Computed values

PBEsol run on Mg3Sc3Au2 in P-62m finished: lowest optical phonon frequency at Γ (imaginary shown as negative) = 69.09 1/cm
MACE-MPA-0+D3(BJ) (machine-learned potential) run on tetragonal La2Zr2O5Te2 in I4/mmm, #139 (remark: doubtful: it relaxed to a cell whose proportions differ from the given one's by over 8%) finished: lowest optical phonon frequency at Γ (imaginary shown as negative) = 47.35 1/cm
PBEsol run on W4MoC5 in P-6m2 finished: lowest optical phonon frequency at Γ (imaginary shown as negative) = 100.4 1/cm, basal-plane ρe-ph at room temperature = 9.974 μΩ cm, c-axis resistivity due to electron-phonon scattering at room temperature = 12.73 μΩ cm, electron-phonon coupling constant λ = 0.157, electron mean free path at room temperature = 23.81 nm
GFN1-xTB (tight binding) run on In5As4Sb in Imm2 finished: lowest optical phonon frequency at Γ (imaginary shown as negative) = -30.50 1/cm
GFN1-xTB (tight binding) run on In2Al2PAs3 in R3m, +2.25% shear strain between [1-100] and [11-20] finished: lowest optical phonon frequency at Γ (imaginary shown as negative) = 14.52 1/cm
r²SCAN run on tetragonal Ti3TaIn2 in P4/mmm, #123, under 5 GPa pressure finished: lowest optical phonon frequency at Γ (imaginary shown as negative) = 101.6 1/cm
PET-OMAD-S (machine-learned potential) run on RbLiMgTe2 in I-4m2 finished: lowest optical phonon frequency at Γ (imaginary shown as negative) = 52.53 1/cm, lattice thermal conductivity (κxx + κyy + κzz)/3 at room temperature = 1.096 W m⁻¹ K⁻¹, κL (⊥ c, 300 K) = 1.386 W m⁻¹ K⁻¹, c-axis lattice thermal conductivity at room temperature = 0.517 W m⁻¹ K⁻¹, mean κ_lat of the monoisotopic crystal at room temperature = 1.126 W m⁻¹ K⁻¹
PBEsol run on La2BiO2 in I4/mmm finished: lowest optical phonon frequency at Γ (imaginary shown as negative) = 61.60 1/cm